## ordered GaSe<sub>0.5</sub>S<sub>0.5</sub> [P6<sub>3</sub>mc], free-standing 2D crystal, N = 2 layers
PBE+D3(BJ) results
average electron effective mass: 0.18 m_0

## Cd<sub>6</sub>Te<sub>3</sub>SSe<sub>2</sub> [Cm]
PBE+D3(BJ) results
average electron effective mass: 0.06 m_0

## YIn<sub>2</sub>AlO<sub>6</sub> [R3]
r2SCAN results
average electron effective mass: 0.33 m_0

## BiSbTe<sub>3</sub> [R3m], free-standing 2D crystal, N = 3 layers
PBEsol+D3(BJ) results
average electron effective mass: 0.08 m_0

## In<sub>3</sub>Ga<sub>3</sub>P<sub>2</sub>As<sub>4</sub> [C222]
r2SCAN results
average electron effective mass: 0.03 m_0

## Na<sub>3</sub>AsSe<sub>4</sub> [P-42<sub>1</sub>c]
PBE results
average electron effective mass: 0.49 m_0

## Sc<sub>9</sub>AlIn<sub>2</sub>N<sub>12</sub> [C2/m]
PBE results
remark: doubtful
average electron effective mass: 0.38 m_0

## KCuNb<sub>2</sub>O<sub>6</sub> [R32]
PW91 results
average electron effective mass: 0.48 m_0

## berndtite (SnS<sub>2</sub>) [P-3m1], free-standing 2D crystal, N = 5 layers
PBE+D3(BJ) results
average electron effective mass: 0.38 m_0

## CaSn<sub>3</sub>Ta<sub>4</sub>O<sub>14</sub> [R-3m]
LDA results
average electron effective mass: 0.90 m_0

## Al<sub>4</sub>SiO<sub>8</sub> [C2/m]
PBE results
average electron effective mass: 0.39 m_0

## HgZnSeSO<sub>8</sub> [Pm]
PBE+D3(BJ) results
average electron effective mass: 0.37 m_0